Computed values

zirconium-doped R3m InGaZnO$_4$ with a dopant concentration of 1.4×10²¹ cm⁻³ (11.1% of the gallium sites), crystalline, separate Ga and Zn layers, periodic dopants (q = 0), undoped r2SCAN cell, w/o SOC by LAK on r²SCAN geometries (remark: not checked against measurements) → Fermi energy measured from the bottom of the conduction band for rigid filling of the undoped host bands with as many electrons 1.309 eV, D(E$_F$) for rigid bands of the pure host at matched electron density 2.1e+21 per eV per cm³
R3m phase of InGaZnO$_4$ with germanium impurities occupying 6.25% of the indium lattice sites (7.7×10²⁰ per cm³), crystalline, separate Ga and Zn layers, periodic dopants (q = 0), undoped r2SCAN cell, w/o SOC by r2SCAN meta-GGA (remark: not checked against measurements) → E$_F$ − E$_{CBM}$ of the pure host at equal electron concentration with a homogeneous compensating background charge 1.003 eV